Calculations on In2Ga3Sb5 [Cm] with HSE12s yield a calculated VBM–CBM gap of 0.53 eV. As measured, Ga0.6In0.4Sb (alloy, F-43m) has a band gap of 0.4 eV (polycrystal, 300 K, electrical and optical).